Calculated properties

HSE06-D3(BJ)//r2SCAN+rVV10 gives the ligand transfer O* + Hacnac → O-H* + acnac* (acnac = 4-iminopent-2-en-2-olate), which hands acnac to a top Si atom (originally bonded to 4 O) on amorphous SiO2 (1.4 free OH per nm²) (1.45 nm² cell) (remark: not checked against measurements; a higher saddle may lie on the way; another Si also takes a fifth neighbour, which the equation doesn't show; one patch of a glass that a learned potential made; the barrier may be largely the molecule's release from another site; the site is in a strained three-membered ring; the surface is metastable, as it has a lower form) an activation barrier (from the adsorbed state) of 2.08 eV, a transition-state energy (relative to the separated reactants) of -0.19 eV and a reverse barrier of 1.01 eV.
r2SCAN+rVV10 gives the etch step (*N)2(*NH)Si(NH2) + HF(g) + HF(g) → (*N)2(*NH)SiF + HF(g) + NH3(g) (HF replacing NH2, with a second HF as the proton's relay) on β-Si3N4(0001) with 6.0 NH2 and 6.0 NH per nm² (1.50 nm² cell) (remark: this method missed its lab check on barriers; a higher saddle may lie on the way; the saddle covers only a later part of the step) an activation barrier (from the adsorbed state) of 1.15 eV.
HSE06-D3(BJ)//r2SCAN+rVV10 gives the etch step (*Ge)GeH2Cl + HF(g) + H2O(g) → *GeH + GeH2ClF(g) + H2O(g) (HF breaking the last Ge-Ge back bond, with H2O as the proton's relay) on (111) surface of germanium with every outermost atom terminated by a single hydrogen atom (1.25 nm² cell) (remark: r2SCAN+rVV10 missed its lab check on barriers; a barrierless path may exist) an activation barrier (from the adsorbed state) of 1.66 eV, a transition-state energy (relative to the separated reactants) of 0.90 eV and a reverse barrier (from the adsorbed products) of 1.15 eV.